Task: estimate the MACE-MPA-0 (machine-learned potential) result for Li5CoSeO2 (P4/mmm).
Answer: bulk modulus B_0 52 GPa

Task: estimate the HSE06 result for Pt2Mo (Immm, orthorhombic) (+2% biaxial strain in the (010) plane, other dimensions held).
Answer: mean density of states in a window of roughly ±0.2 eV centred on E_F 0.504 states/eV per atom, average v_F 6.155 10⁵ m/s, strain energy 23.25 meV per atom and average of the two in-plane principal stresses (tension taken as positive) 11.88 GPa

Task: estimate the r2SCAN result for TiWO4 (I41md, tetragonal) (+0.8% biaxial strain in the (001) plane).
Answer: strain energy 1.577 meV per atom and average of the two in-plane principal stresses (tension taken as positive) 2.941 GPa

Q: What does HSEsol give for hexagonal close-packed titanium?
A: The average v_F is 4.695 10⁵ m/s.

Task: estimate the r2SCAN result for CuAgCo2 (Pmma, orthorhombic).
Answer: mean density of states in a window of roughly ±0.4 eV centred on E_F 0.589 states/eV per atom, spin polarization ratio near the Fermi energy -53.56 %, highest spin moment of any atom 1.924 μB and ΔE relative to the P4mm configuration 0.630 meV per atom

Q: What does HSE06 give for GeSc2Te4 (I-4, tetragonal)?
A: The ρ_calc is 4.226 g/cm^3, the mean NN distance is 2.809 Å, the cell length a is 6.427 Å, the c lattice constant is 12.80 Å and the average distance from the Sc site to its 4 nearest neighbors is 2.799 Å.

Q: What does r2SCAN give for SnAg2SiTe4 (Ama2, orthorhombic)?
A: The mean density of states in a window of roughly ±0.4 eV centred on E_F is 0.168 states/eV per atom.

Q: What does r2SCAN give for Hg2Zn3S4Te (Imm2, orthorhombic) (+0.8% biaxial strain in the (001) plane)?
A: The distance from Te to its farthest first-shell neighbor is 2.786 Å and the strain along the (001) plane normal is -1.079 %.